r2SCAN on r2SCAN+rVV10 geometries predicts that a surface Ru atom (bonded to 9 Ru, and to O and C of the adsorbate; level with the adsorbate-free surface's top heavy atom; one of 2 alike) beside intact adsorbed CO2 on bare Ru(0001) (coverage 0.99 per nm²) has a Ru Bader charge (ground state) of 0.20 e and a q_Bader(Ru) with the core hole (hole charge included) of -0.10 e.